Computed values

orthorhombic ErNd₂Ni₃Ga₈ intermetallic [No. 71] by DFT (PBE) -> atomic volume 17.9 Å3/atom
rhombohedral Mg2 O6 Si1 Sn1 [No. 146], (101̄0)-plane biaxial strain: +2.25% by DFT (PBE) -> atomic volume 10.6 Å3/atom
Ag7In3 [P3m1], +0.8% uniaxial strain along [0001] by PET-MAD-S 1.6 (machine-learned potential) -> atomic volume 19.6 Å3/atom
orthorhombic Ge1 O4 Si1 [No. 65], +1% strain applied along the [010] axis by DFT (PBE) -> atomic volume 8.9 Å3/atom